Simulation summary

crystal, symmetry, case, theory, result
rhombohedral ScSbSeTe2, "R3m, no. 160", "nanosheet, thickness of 3 layers", PBE+D3(BJ), average nearest-neighbor distance ⟨d_NN⟩ 2.873 angstrom; separation of the outermost nuclei along the surface normal 26.59 angstrom; average interlayer spacing 9.826 angstrom
CdO, F-43m, "(110) surface, 7.2 Å film", DFT (PBEsol), average nearest-neighbor distance ⟨d_NN⟩ 2.127 angstrom; geometric slab thickness excluding atomic radii 5.450 angstrom; smallest interatomic separation 2.079 angstrom